DFT results

a-InGaZnO$_4$, Ga atom (bonded to 4 O; 3.95 Å from the defect) at an O vacancy holding two H (charge 0; as two H on metals; the missing O was bonded to 1 Ga and 2 Zn; nearest metals Zn at 1.5 Å, Zn at 2.7 Å, Zn at 2.8 Å, Zn at 3.5 Å and Ga at 3.5 Å) by r2SCAN (remark: not checked against measurements; a learned potential made the glass; the structure isn't a minimum in HSE06; includes a lasting rearrangement of the glass; with the core hole its sign may differ) => initial-state Ga 1s core-level binding energy shift relative to the Ga average in the defect-free film -0.31 eV, Ga 1s binding energy shift in the initial-state approximation, relative to the same atom without the defect -0.28 eV